Computed values

When a Si dangling bond (backed by three Si, a centre of the Pb family) with P in place of the Si near the interface of Si2N2O on (001) silicon (located in Si, interface 1 at a distance of 0.9 Å) is calculated with r2SCAN meta-GGA (remark: one site in one model; shallow levels aren't counted), the stable charge state throughout the Si band gap is 0.00 e.
When HfS2 (P-3m1) with 11.1% of the Hf sites occupied by Re (1.7×10²¹ cm⁻³) (layered bulk crystal, periodic neutral dopants, pristine r2SCAN+rVV10 cell, no SOC) is calculated with LAK on r2SCAN+rVV10 geometries (remark: not checked against measurements), the mean energy of the second-lowest minority-spin Re d level in the conduction band relative to the VBM is 3.35 eV, the bottom of the second-lowest minority-spin Re d level in the conduction band above the valence band edge is 3.13 eV, the top of the second-lowest minority-spin Re d level in the conduction band above the valence band edge is 3.74 eV, the fractional occupancy of the second-lowest Re d-derived level in the conduction band, minority spin is 0.0 % and the Re character of the second-lowest minority-spin Re-d level in the CB is 34 %.
When a W atom (bonded to 5 S at 2.37 to 2.40 Å; 2.4 Å from the defect's centre; 3.0 Å into the monolayer WS2 from the other interface) at an S vacancy (charge 0; 1.5 Å into the monolayer WS2 from the interface) in a stack of a-HfO2/1L-WS2 heterostructure is calculated with r2SCAN ΔSCF on HSE06+D3(BJ) geometries (remark: atoms' shifts narrowly missed their lab check; one small model of the interface), the W 4f BE shift vs. the same atom without the defect is -0.07 eV.
When the reaction La-O + NH3 → La-NH2 + H-O of one molecule with one La-O bond in La2O3 glass (one scissile bond of 2.55 Å picked for a low-energy TS, attacked La centre bearing 6 O, departing O bearing 4 La at 89°, 94° and 122° to the scissile bond) is calculated with rev-vdW-DF2 on r2SCAN+rVV10 geometries (remark: not checked against measurements; a learned potential made the glass; other bonds change too; the search is unsure in glasses with a metal), the ΔE(free molecule + empty glass → pre-reaction complex) is -0.02 eV.
We ran transition-state theory on r2SCAN on r2SCAN+rVV10 geometries on one H2 molecule in Ta3N5 glass (remark: not checked against measurements; a learned potential made the glass; for the intact gas, which may also react with the glass; may be too low, as a cell with no path isn't counted; uncertain by an order of magnitude or more; a real film may be far more permeable) and found that its decadic logarithm of the gas permeability coefficient in mol/(m s Pa), low-concentration limit, 25 °C, median of 2 model cells is -47.5, its decadic logarithm of the gas permeability coefficient in mol/(m s Pa), low-concentration limit, 200 °C, median of 2 model cells is -35.0 and its decadic logarithm of the gas permeability coefficient in mol/(m s Pa), low-concentration limit, 400 °C, median of 2 model cells is -28.7.
We ran r2SCAN+rVV10 on polar orthorhombic (Pca21) ZrO2 with Ca on 3.12% of the cation sites and Nb on 6.25% of the cation sites (stress-free, one quasi-random Zr29Nb2CaO64 cell) and found that its average polar anion displacement relative to the fluorite structure is 0.288 Å.
When an O atom (bonded to 3 Ga; 3.89 Å from the defect) at interstitial H (charge +1; as a hydroxyl; nearest metals Zn at 2.3 Å, Ga at 2.4 Å, Zn at 2.8 Å, Ga at 3.0 Å and Ga at 3.1 Å) in amorphous Ga-Zn oxide (Ga:Zn = 2:1) is calculated with r2SCAN meta-GGA (remark: not checked against measurements; a learned potential made the glass; without the cell's charged background, about 0.2 eV higher per unit of positive charge; with the core hole its sign may differ), the initial-state ΔBE(O 1s) vs. the O mean in the defect-free film is 0.47 eV and the defect-induced initial-state shift in the O 1s binding energy of the same atom is -0.07 eV.
When substitutional Sr on the Y site in YAG (Al5Y3O12) is calculated with r2SCAN with HSE06 band edges + a polaron self-interaction correction (remark: this method missed its lab check on levels), the ZPL of the conduction-band-to-defect transition (initial charge state 0) is 4.86 eV, the dFC (electron capture, initial charge state 0) is 1.23 eV, the mean phonon energy of the q → q − 1 electron-capture transition with q = 0 is 67 meV, the lower limit on the Huang–Rhys factor for electron capture by a center of charge 0 is 18.3, the classical NMP barrier (e⁻ capture, initial charge state 0) is 2.69 eV and the PL FWHM (300 K, electron capture, initial charge 0) is 0.73 eV.
When a Si dangling bond (backed by three C) with added SH near the interface of Al2O3 on 4H-SiC(0001) (0.9 Å into the 4H-SiC from interface 1, the Si face, (0001), of 4H-SiC against Al2O3) is calculated with r2SCAN meta-GGA (remark: one site in one model; a lower structure may be missing; the passivant also bonds to other atoms; the passivant doesn't stay bonded at the defect; the defect moves or rebonds away from this site; a nearby site is lower; a lower state of another sort isn't counted; its depth differs with its charge; the same calculation in HSE06 missed its lab check), the +2/0 CTL referenced to the 4H-SiC VBM is 0.17 eV.
When an ordered alloy formed by replacing 1 out of every 16 W atoms with V in W (Im-3m) (charge-neutral W15V cell with Pm-3m symmetry, uniaxial tensile loading along [100], all other stress components relaxed to zero) is calculated with r2SCAN meta-GGA (remark: not checked against measurements; earlier instabilities weren't tested), the theoretical tensile strength, taken at the first true-stress peak is 33.1 GPa, the nominal tensile strain at the stress maximum is 17.5 % and the relative change in ideal tensile strength (ITS) compared with the undoped material is 2.4 %.
When a pair made of substitutional Mg on the Si site and substitutional B on the Si site in α-quartz SiO2 (P3_221) (charge -1, atom: B with 3 O at 1.36 to 1.38 Å, part of the defect) is calculated with r2SCAN meta-GGA, the ground-state Bader charge of B is 2.39 e.
When OH⁻/N(CH3)4⁺ attack on the Si–O bond of Si(NH2)(OH)2–OSiH3 (SiON cluster model) in water (1 M pre-complexed etchant, +3 explicit H2O, associative route) is calculated with PBE0-D3(BJ)/SMD//B3LYP-D4 (remark: this method missed its lab check), the relative Gibbs energy of TS4 (Si-O bond breaking, 25 °C, separated reactants set to zero) is 29.9 kJ/mol and the free energy of the product complex with respect to the isolated reactants at 25 °C is -21.4 kJ/mol.
When N(CH3)3 adsorbed on Al/Ru-terminated RuAl(110) is calculated with RPBE//rev-vdW-DF2 (remark: the same calculation in rev-vdW-DF2 missed its lab check), the adsorption energy, with more negative values meaning stronger binding is -0.13 eV and the formation energy E_f with respect to gaseous CH4, NH3 and H2 is 3.03 eV.
We ran TASK on r2SCAN geometries on cubic BN (F-43m) with Be on 6.25% of the B sites (5.3×10²¹ cm⁻³) (periodic array of neutral dopants, at the undoped r2SCAN lattice, no spin-orbit coupling) (remark: not checked against measurements; the Fermi level is uncertain) and found that its penetration of the Fermi level into the valence band is 0.454 eV and its conduction band minimum relative to the Fermi level is 5.924 eV.
When interstitial N next to a vacancy of Hf in HfSi2 (Cmcm) is calculated with LAK + defect scattering theory (remark: not checked against measurements), the Tr(Δρ0)/(3c) (c → 0) is 77.5 μΩ cm per at.%.
When SiH3CH3(ads) → SiH2CH3(ads) + H(ads) on Si-terminated RhSi(011), MnP structure with axes b < a < c, at an F precoverage of 10.1 nm⁻² (A = 1.58 nm²) is calculated with rev-vdW-DF2 (remark: this method missed its lab check on clean surfaces' barriers; the layer has a lower arrangement that the search missed; the surface itself rearranges; counts from the reactant's rearranged layer; may include a further rebuilding of the surface; the barrier may be too low, as DFT didn't follow the whole path; it binds differently on the clean surface), the change in transition-state energy from the clean surface, with both energies relative to the gas is -0.17 eV.
When a Zn atom (bonded to 4 O; 3.46 Å from the defect) at an O vacancy holding one H (charge +1; as H on metal; the missing O was bonded to 2 Ga and 1 Zn; nearest metals Ga at 1.7 Å, Zn at 2.1 Å, Ga at 2.4 Å, Zn at 3.5 Å and Zn at 3.6 Å) in amorphous indium gallium zinc oxide with an atomic ratio of In:Ga:Zn = 1:1:2 is calculated with LAK on r2SCAN geometries (remark: such values missed their lab check; a learned potential made the glass), the C_Q(⁶⁷Zn) is -11.7 MHz.
We ran r2SCAN with half a core hole on an O atom (of a hydroxyl; neighbours Zn at 1.99 Å (which has 4 O), In at 2.16 Å (6 O), Ga at 2.30 Å (5 O); H at 0.973 Å; 0.97 Å from the defect) at interstitial H (charge +1; as a hydroxyl; nearest metals Zn at 2.5 Å, In at 2.7 Å, Ga at 2.8 Å, Ga at 3.0 Å and In at 3.1 Å) in amorphous indium gallium zinc oxide with an atomic ratio of In:Ga:Zn = 3:1:2 (remark: such values missed their lab check; a learned potential made the glass; the structure isn't a minimum in HSE06) and found that its O K-edge XANES onset shift (same atom, with defect minus without) is 2.45 eV and its change in oxygen K-edge X-ray absorption centroid energy from that of the same atom without the defect is 1.08 eV.
We ran HISS on interstitial O near the interface of HfO2 on Si(001) (0.5 Å into the amorphous HfO2 from interface 1, the upper (001) face of Si against HfO2, bonded to 1 Hf + 2 Si at charge 0, bonded to 1 Hf + 1 Si at charge -2) (remark: one site in one model; shallow levels aren't counted; the defect moves or rebonds away from this site) and found that its stable charge state throughout the Si band gap is 0.00 e.
We ran PBEsol ΔSCF on r2SCAN+rVV10 geometries on a surface O atom (bonded to 3 Ir, and to B of the adsorbate; level with the adsorbate-free surface's top heavy atom) beside intact adsorbed BMe3 on Ir(111) slab with a p(2×2) array of O adatoms in threefold fcc positions (¼ monolayer) (coverage 0.98 × 10¹⁴ cm⁻²) (remark: its lab check passed, but had no case like this) and found that its EB(O 1s) (EF = 0, calibrated to one experimental line) is 530.99 eV.
When [Hf(HPO4)(H2PO4)(OH)3(H2O)]²⁻(aq) (octahedral, singlet, ligand bound by 2 phosphoryl O, protonated at phosphoryl O ×3; ligand, in any protonation state: phosphate) is calculated with B3LYP-D4/C-PCM with 12 explicit outer waters, the mean hafnium–phosphoryl oxygen bond length is 2.141 Å, the average Hf–O distance to the hydroxo ligands is 2.047 Å, the mean bond length ⟨Hf–Ow⟩ is 2.331 Å, the number of hydrogen bonds donated to outer-sphere water molecules is 3 and the number of HOH···solute hydrogen bonds from the outer waters is 11.
When W at the coincidence interface of Ir(111) with TiN(001) (one solute atom per 1.02 nm², matched at 16:11 surface cells, rotated by 4.3°, TiN strained by 3.6% and 0.3%) is calculated with r2SCAN meta-GGA (remark: this method missed its lab check; an idealized interface, with no sites tried inside the TiN), the change in ideal work of separation per segregant atom, Rice-Wang thermodynamic model, segregant on the Ir fracture surface (negative if embrittling) is -0.18 eV and the change in the Griffith work of interfacial separation due to the solute (solute on the Ir fracture surface) is -0.03 J m-2.
We ran LC-ωPBE-D3(BJ)/SMD//B3LYP-D4 on silicon–silicon bond cleavage of SiH3–SiH3 by F⁻ in water, modelling silicon (associative pathway, 6 additional explicit waters, etchant concentration 1 mol/L) (remark: this method missed its lab check; the change with temperature is unreliable; rough, as its top isn't a saddle) and found that its decadic logarithm of the Eyring–Polanyi rate per bond in s⁻¹ at 80 °C with etchant at 1 mol dm⁻³ is -3.6.
When the gas-phase oxidative addition IrH(PF3)3 + CH3OH → IrH2(CH3O)(PF3)3 is calculated with ωB97X-D3(BJ) (remark: a species has a lower, rearranged form; a species is a high-lying triplet, not what would really form), the reaction entropy change ΔS at 298 K and a pressure of 1 bar is -143.9 J/(mol K) and the reaction zero-point energy change ΔE_ZPE is -9.2 kJ/mol.
We ran DD-PBE0 on HSE06 geometries on substitutional Ca on the Sn site in rutile SnO2 (P4_2/mnm) (charge 0, spin 1, about C2v symmetry, nucleus: Sn with 6 O at 2.00 to 2.09 Å, 3.67 Å from the atom with the most spin, mean of 4 alike) and found that its Voronoi atomic spin population ρ is 0.000 electrons.
When the reaction SiH3CH3* → CH3* + SiH3* on Si-terminated NbSi2(10-12) whose surface already holds 3.9 N(CH3)2 per nm² (A = 1.53 nm²) is calculated with harmonic transition-state theory on r2SCAN+rVV10//rev-vdW-DF2 (remark: the same calculation in rev-vdW-DF2 missed its lab check on clean surfaces' barriers; an adsorbed state may be short-lived; the surface itself rearranges; the layer rearranges into a higher form than its reference, and a lower one may exist), the log10 k_fwd (s⁻¹) at 200 °C is -10.1, the log10 k_fwd (s⁻¹) at 300 °C is -6.6 and the log10 k_fwd (s⁻¹) at 400 °C is -4.2.
We ran non-spin-polarized r2SCAN+rVV10//rev-vdW-DF2 in VASP on the reaction CHCC* → CH* + C2* on ScSi(010) (remark: the same calculation in rev-vdW-DF2 missed its lab check; these minima needn't be the lowest) and found that its forward reaction barrier relative to the local minimum directly before the TS is 1.050 eV and its ETS − E(local minimum just after the TS) is 1.047 eV.
When a C atom (in C2H6Al; bonded to 3 H and Al; one of 2 alike) of the adsorbed product of the step AlMe3 → AlMe2* + Me* on clean Ag(111) (coverage 0.87 × 10¹⁴ cm⁻²) is calculated with RPBE ΔSCF on r2SCAN+rVV10 geometries (remark: not checked against measurements; the product may have lower forms), the ΔBE(C 1s) vs. C bonded to 3 H and Al in AlMe3(g) (adsorbate-free surface work function added) is -1.89 eV.
We ran rev-vdW-DF2 on Ni(tmeda)(C2H4)Cl adsorbed on Al-terminated Ni2Al3(10-11) (tmeda: tetramethylethylenediamine) (remark: some starts fell apart, so it may be short-lived) and found that its net charge of the adsorbed species by Bader analysis is -3.03 e, its work function change upon adsorption at one adsorbate per 1.93 nm² is -0.38 eV and its highest-frequency harmonic mode of the adsorbate is 3056 cm-1.
We ran LAK on r2SCAN geometries on an O atom (bonded to 1 In and 2 Ga; 3.69 Å from the defect) at an O vacancy holding two H (charge +2; as one H on metal and a hydroxyl; the missing O was bonded to 2 In and 1 Ga; nearest metals Ga at 1.9 Å, In at 2.3 Å, In at 2.4 Å, In at 3.4 Å and Ga at 3.5 Å) in a-In-Ga-O (cation ratio In:Ga = 1:2) (remark: such values missed their lab check; a learned potential made the glass; includes a lasting rearrangement of the glass) and found that its ¹⁷O C_Q is 5.49 MHz.
When gaseous Fe(CO)4(PF3)⁺ (doublet, cation of: tetracarbonyl(trifluorophosphine)iron) is calculated with ωB97X-D3(BJ), the center-to-ligand Fe-C separation is 1.889 Å, the Fe–P distance is 2.215 Å, the smallest angle subtended at iron by two bonded carbon atoms is 89 deg, the max. bond angle C-Fe-C is 169 deg, the C-Fe-P bond angle (min.) is 95 deg and the largest C–Fe–P bond angle is 96 deg.
We ran PBEsol ΔSCF on r2SCAN+rVV10 geometries on a surface O atom (bonded to 2 Hf, and to Ti of the adsorbate; 0.5 Å below the adsorbate-free surface's top heavy atom) beside intact adsorbed TiI4 on surface-hydroxylated m-HfO2(-111) (2.3 OH_t and 2.3 OH_br per nm²) (coverage 0.76 × 10¹⁴ cm⁻²) (remark: its lab check passed, but had no case like this; a bond of the surface opens) and found that its O 1s core-level binding energy (CLBE, from the surface's pre-adsorption vacuum level, aligned to one measured peak) is 536.02 eV and its O 1s binding energy shift relative to the substrate peak is 0.67 eV.